Ta3Nb2VC6 (C2/m) was studied in DFT-HSE06, where its calculated E_gap equals 0.00 eV.
A Ru dopant on a Ge site (Ru_Ge) in orthorhombic CuGeO3 (Pmma) (doped with 25% ruthenium) was studied in PBEsol+DMFT (remark: not the ground state), where its largest paramagnetic-state d-shell local moment at long times equals 0.852 μ_B and its largest unscreened (instantaneous) d-shell local moment equals 1.251 μ_B.
Measurements on CoPS (pyrite-type derivative, tetragonal) find a band gap of 0.4 eV (298 K). Within DFT-r2SCAN, CoPS (Pmn2_1) is found to have a calculated E_gap of 0.38 eV.
Within r²SCAN+rVV10, MgZrCo2 (Fm-3m) is found to have a V/N of 14.2 Å³/atom.
A (11-20) slab of MgSc2O (R3m) (8.0 Å thin film) was studied in DFT (LDA) (remark: doubtful: it includes the strain energy of another functional's geometry), where its surface energy γ equals 1.34 J/m2.
Within DFT-r2SCAN, a neutral Pd vacancy in Sr2Pd4Zn5 (Fmmm) (33-atom cell) is found to have an average outward relaxation of the first-neighbor shell around the defect of -0.022 Å and a largest host-atom relaxation distance of 0.119 Å.
Within GAM, a (100) slab of Y3Te2Se (I4/mmm) (8.4 Å thin film) is found to have a DOS within ~0.2 eV of EF of 0.751 states/eV per atom.
BeTlCl3 (C2/m) was studied in DFT-HSE06, where its calculated E_gap equals 5.23 eV.